First-principles data

α-cristobalite SiO$_{2}$(101) with 4.9 Si-CH$_{3}$ per nm², etch step (*O)3Si(CH3) + HF(g) + HF(g) → (*O)2SiF(CH3) + *OH + HF(g) (HF breaking the Si-O back bond, with a second HF as the proton's relay), computational cell spanning 1.63 nm² in the surface plane
functional: r2SCAN+rVV10
remark: this method missed its lab check on barriers; a higher saddle may lie on the way; the saddle covers only a later part of the step; the saddle covers only part of the step
reverse barrier (from the adsorbed products): 0.09 eV